Within r2SCAN ΔSCF on r2SCAN+rVV10 geometries, a Zr atom (in C12H34N4Zr; bonded to 4 N, and to O of the surface) of reacted Zr(NEtMe)4 (turned into C12H34N4Zr (with H2 from the slab, on O)) on (101) surface of α-cristobalite SiO2 with a single-silanol density of 4.9 nm⁻² (surface coverage 0.61 nm⁻²) (remark: not checked against measurements; other products may be lower; less sure for a transition metal in a compound) is found to have a core-level Zr 3d5/2 binding-energy shift (relative to Zr bonded to 4 N in gaseous Zr(NEtMe)4) of 1.75 eV, an initial-state part of the Zr 3d5/2 shift (relative to Zr bonded to 4 N in gaseous Zr(NEtMe)4) of 2.13 eV and a final-state (screening) part of the Zr 3d5/2 shift (relative to Zr bonded to 4 N in gaseous Zr(NEtMe)4) of -0.38 eV.